Calculated properties

PBE+D3(BJ) run on tetragonal ordered Hg0.25Zn0.75S (P-4m2), Bi atom occupying a S lattice site (Bi_S) (next to 4 Zn), +1.2% biaxial strain in the (001) plane (indexed on the ordered cell), 1 in 16 (remark: doubtful) finished: net spin magnetic moment per cell = 0.333 Bohr magnetons, largest atomic spin magnetic moment = 0.177 Bohr magnetons